1. LaCuO3 (space group P21/c, monoclinic): r²SCAN electron effective mass along [10−1] 9.0 mₑ, me* at 17° from [101] 12 mₑ, electron effective mass along [010] 12 mₑ
2. MgNi2AsO6 (space group P1, triclinic): r²SCAN+U electron m* at 8° relative to the c axis 2.6 mₑ, electron effective mass along a direction 10° from [100] 10 mₑ
3. Zn2P3Cl (space group C2/c): r²SCAN me* at 11° from [10−1] 0.30 mₑ, me* at 12° from [101] 0.36 mₑ, electron effective mass along [010] 1.1 mₑ
4. RbScP2S6 (space group Fdd2, orthorhombic): r²SCAN+rVV10 effective electron mass in the a direction 2.9 mₑ, electron effective mass along [010] 4.2 mₑ, me*[001] 7.7 mₑ
5. SrInPuBr6 (space group P-31c, trigonal): r²SCAN+rVV10 in-plane (ab) electron effective mass 50 mₑ
6. MnAl2H5 (space group I4mm): r²SCAN in-plane (ab) electron effective mass 0.94 mₑ, me*[001] 0.99 mₑ
7. Ca3MgTe4 (space group P4/mmm): r²SCAN+rVV10 in-plane (ab) electron effective mass 0.28 mₑ, me*[001] 4.9 mₑ
8. η-UO3: r²SCAN electron effective mass along [010] 23 mₑ, effective electron mass in the a direction 49 mₑ
9. Rb3ZnB5O10 (space group P21/c, monoclinic): r²SCAN electron effective mass along [10−1] 0.52 mₑ, me* at 18° from [101] 0.56 mₑ, electron effective mass along [010] 0.57 mₑ
10. KGaSiO4 (space group P31c, trigonal): r²SCAN in-plane (ab) electron effective mass 0.48 mₑ, me*[001] 0.51 mₑ
11. Cs3Cd2PaO6 (space group P-3m1, trigonal): r²SCAN in-plane (ab) electron effective mass 0.88 mₑ, me*[001] 2.0 mₑ
12. LaGdCu2O4 (space group P-3m1, trigonal): r²SCAN in-plane (ab) electron effective mass 1.1 mₑ, me*[001] 1.5 mₑ
13. K3Ti2NbO8 (space group P-3m1, trigonal): r²SCAN in-plane (ab) electron effective mass 1.2 mₑ, me*[001] 3.7 mₑ
14. Ca2B2O5 (space group P21/c, monoclinic): r²SCAN me* at 25° from [101] 0.44 mₑ, electron effective mass along [10−1] 0.56 mₑ, electron effective mass along [010] 0.65 mₑ
15. LiCa2Mn2Si5O14(OH) (space group P-1): r²SCAN+U effective electron mass at 8° to the ab-plane normal 0.46 mₑ, me* at 16° from [1−10] 0.48 mₑ, me* at 11° from [110] 0.50 mₑ
16. EuAl3(BO3)4 (space group C2): r²SCAN effective electron mass in the a direction 16 mₑ, electron effective mass along [010] 37 mₑ
17. Cs2Ac2NpSe6 (space group C2/m): r²SCAN+rVV10 electron effective mass along [010] 9.0 mₑ, effective electron mass in the a direction 9.3 mₑ
18. CsSbCl4F2 (space group P42/m, tetragonal): r²SCAN+rVV10 in-plane (ab) electron effective mass 0.90 mₑ, me*[001] 0.56 mₑ
19. TlGaSiO4 (space group P31c): r²SCAN in-plane (ab) electron effective mass 0.82 mₑ, me*[001] 0.79 mₑ
20. TbHoSi2O7 (space group C2, monoclinic): r²SCAN me* at 19° from [10−1] 0.49 mₑ, me* at 3° from [101] 0.54 mₑ, electron effective mass along [010] 0.57 mₑ
21. Sr3PbTe4 (space group Pmmm, orthorhombic): r²SCAN+rVV10 electron effective mass along [010] 0.066 mₑ, effective electron mass in the a direction 1.9 mₑ, me*[001] 18 mₑ
22. ThBrCl3 (space group Cmcm, orthorhombic): r²SCAN+rVV10 me*[001] 2.0 mₑ, effective electron mass in the a direction 2.4 mₑ, electron effective mass along [010] 18 mₑ
23. Na3RaAs2 (space group Immm, orthorhombic): r²SCAN+rVV10 me*[001] 0.23 mₑ, effective electron mass in the a direction 0.33 mₑ, electron effective mass along [010] 1.0 mₑ
24. ZnBe2F6 (space group C2/c, monoclinic): r²SCAN me* at 20° from [10−1] 0.67 mₑ, me* at 14° from [101] 0.72 mₑ, electron effective mass along [010] 0.73 mₑ